{"compound": "KLaSn2Te6", "space_group": "P4/mmm", "method": "revPBE", "remark": "doubtful: it includes the strain energy of another functional's geometry", "E_form [eV atom⁻¹]": -0.53}
{"compound": "tetragonal Pb2GaSbO6", "space_group": "P4/mmm, No. 123", "method": "DFT-PBE", "E_form [eV atom⁻¹]": -1.30}
{"compound": "orthorhombic KAg2I3", "space_group": "Cmcm, No. 63", "method": "DFT-PBEsol", "E_form [eV atom⁻¹]": -0.77}
{"compound": "hexagonal Ga3N2Sb", "space_group": "P63mc, No. 186", "method": "DFT-PBEsol", "E_form [eV atom⁻¹]": -0.25}
{"compound": "LuScO3", "space_group": "P3m1", "method": "DFT-PBE", "E_form [eV atom⁻¹]": -3.42}
{"compound": "trigonal Co2NI", "space_group": "P3m1, No. 156", "method": "DFT-PBEsol", "E_form [eV atom⁻¹]": 0.33}
{"compound": "rhombohedral B3AlP2As2", "space_group": "R3m, No. 160", "method": "PET-OMat-S (machine-learned potential)", "E_form [eV atom⁻¹]": -0.10}
{"compound": "rock-salt TaC", "space_group": "Fm-3m, No. 225", "method": "PW91", "E_form [eV atom⁻¹]": -0.71, "measured": "formation enthalpy = -144.1 kJ/mol (298 K)"}
{"compound": "monoclinic Sn3Se2O4", "space_group": "C2, No. 5", "method": "DFT-PBE", "E_form [eV atom⁻¹]": -0.90}
{"compound": "rhombohedral Sn5C3Ge2", "space_group": "R3m, No. 160", "method": "DFT-PBE", "E_form [eV atom⁻¹]": 0.64}
{"compound": "orthorhombic VOF3", "space_group": "Pnc2, No. 30", "method": "PBE+D3(BJ)", "E_form [eV atom⁻¹]": -2.49}
{"compound": "orthorhombic Ir3Ag", "space_group": "Cmmm, No. 65", "method": "MACE-MPA-0 (machine-learned potential)", "E_form [eV atom⁻¹]": 0.36}
{"compound": "hexagonal CoVS2Se2", "space_group": "P-6m2, No. 187", "method": "PBE+D3(BJ)", "E_form [eV atom⁻¹]": -0.49}
{"compound": "tetragonal ordered Nb0.5Ta0.5Co", "space_group": "P4/mmm, No. 123", "method": "DFT-PBE", "E_form [eV atom⁻¹]": -0.09}
{"compound": "orthorhombic InAl3Sb2As2", "space_group": "Amm2, No. 38", "method": "DFT-PBE", "E_form [eV atom⁻¹]": -0.25}
{"compound": "TiIrNi2Si4", "space_group": "Pm", "method": "SevenNet-l3i5 (machine-learned potential)", "E_form [eV atom⁻¹]": -0.49}
{"compound": "In4Al2P3As3", "space_group": "Pmm2", "method": "DFT-PBE", "remark": "doubtful: it includes the strain energy of another functional's geometry", "E_form [eV atom⁻¹]": -0.33}
{"compound": "rhombohedral MnAl2B6", "space_group": "R-3m, No. 166", "method": "MACE-MPA-0 (machine-learned potential)", "E_form [eV atom⁻¹]": -0.11}
{"compound": "tetragonal SnSb2S2Te2", "space_group": "I-4m2, No. 119", "method": "SCAN", "remark": "doubtful: it includes the strain energy of another functional's geometry", "E_form [eV atom⁻¹]": -0.04}
{"compound": "trigonal InAl5As6", "space_group": "P3m1, No. 156", "method": "DFT (r2SCAN)", "remark": "doubtful: it includes the strain energy of another functional's geometry", "E_form [eV atom⁻¹]": -0.57}
{"compound": "Fe6PtAu", "space_group": "P4/mmm", "method": "vdW-DF-cx", "remark": "doubtful: it includes the strain energy of another functional's geometry", "E_form [eV atom⁻¹]": 0.07}
{"compound": "tetragonal MgSnO2", "space_group": "P4mm, No. 99", "method": "DFT (LDA)", "E_form [eV atom⁻¹]": -2.08}
{"compound": "Hf4C3N", "space_group": "R-3m", "method": "DFT-PBE", "E_form [eV atom⁻¹]": -1.30}
{"compound": "tetragonal Cs3ZnCl5", "space_group": "I4/mcm, No. 140", "method": "SevenNet-l3i5+D3(BJ) (machine-learned potential)", "E_form [eV atom⁻¹]": -1.91}
{"compound": "tetragonal La2Pd3IrSn4", "space_group": "P4mm, No. 99", "method": "PET-MAD-S 1.6 (machine-learned potential)", "E_form [eV atom⁻¹]": -0.83}
{"compound": "rhombohedral In2GaAlO6", "space_group": "R3, No. 146", "method": "DFT-PBE", "E_form [eV atom⁻¹]": -1.91}
{"compound": "monoclinic Nb3CN2", "space_group": "C2/m, No. 12", "method": "DFT (r2SCAN)", "E_form [eV atom⁻¹]": -1.01}
{"compound": "trigonal TiSn2S5Se", "space_group": "P3m1, No. 156", "method": "r2SCAN+D3(BJ)", "E_form [eV atom⁻¹]": -0.86}
{"compound": "hexagonal ordered Ge0.5Si0.5C", "space_group": "P-6m2, No. 187", "method": "rev-vdW-DF2", "E_form [eV atom⁻¹]": 0.57}
{"compound": "RbGaCuAs2", "space_group": "P-4m2", "method": "PET-MAD-S 1.6 (machine-learned potential)", "E_form [eV atom⁻¹]": -0.27}
{"compound": "monoclinic Bi4NO4I", "space_group": "C2/m, No. 12", "method": "SevenNet-0 (machine-learned potential)", "E_form [eV atom⁻¹]": -0.70}
{"compound": "orthorhombic ScPb2BiO6", "space_group": "Imm2, No. 44", "method": "RPBE", "remark": "doubtful: it includes the strain energy of another functional's geometry", "E_form [eV atom⁻¹]": -1.46}